DFT results

- Co2Y2CaSi3O12 (I4_1/acd, tetragonal): r2SCAN+U modulus of elasticity in shear 80 GPa, Young's modulus 207 GPa
- Os3As2S4 (P2_1/c, monoclinic): r2SCAN meta-GGA modulus of elasticity in shear 121 GPa, Young's modulus 294 GPa
- Sn8BePd40Sc7 (I4/mmm, tetragonal): r2SCAN meta-GGA modulus of elasticity in shear 52 GPa, Young's modulus 139 GPa
- Lu3Ag2Zn2 (I4/mmm): r2SCAN meta-GGA modulus of elasticity in shear 41 GPa, Young's modulus 104 GPa
- W3Te4 (R-3, rhombohedral): r2SCAN+rVV10 modulus of elasticity in shear 18 GPa, Young's modulus 48 GPa
- ThSiO (Cmcm, orthorhombic): r2SCAN meta-GGA modulus of elasticity in shear 76 GPa, Young's modulus 191 GPa
- ZnSiAs2 (C222, orthorhombic): r2SCAN meta-GGA modulus of elasticity in shear 49 GPa, Young's modulus 121 GPa
- LiMnSe2 (P-3m1): r2SCAN meta-GGA modulus of elasticity in shear 12 GPa, Young's modulus 34 GPa
- TaTi2C3 (C2/m, monoclinic): r2SCAN meta-GGA modulus of elasticity in shear 219 GPa, Young's modulus 525 GPa
- Ti3MoN5 (Cm): r2SCAN meta-GGA modulus of elasticity in shear 167 GPa, Young's modulus 409 GPa
- GaIn2N3 (Cc, monoclinic): r2SCAN meta-GGA modulus of elasticity in shear 70 GPa, Young's modulus 182 GPa
- TlCdZr12C6Te4 (P3, trigonal): r2SCAN meta-GGA modulus of elasticity in shear 83 GPa, Young's modulus 206 GPa
- Co5K3O10 (C222_1, orthorhombic): r2SCAN+U+rVV10 modulus of elasticity in shear 46 GPa, Young's modulus 122 GPa
- GaIn3Li2As2Te2Se2 (P-4m2, tetragonal): r2SCAN+rVV10 modulus of elasticity in shear 18 GPa, Young's modulus 46 GPa
- PtRuLaSi2 (P4/nmm, tetragonal): r2SCAN meta-GGA modulus of elasticity in shear 68 GPa, Young's modulus 177 GPa
- LaNaSi4 (P-3m1, trigonal): r2SCAN meta-GGA modulus of elasticity in shear 32 GPa, Young's modulus 80 GPa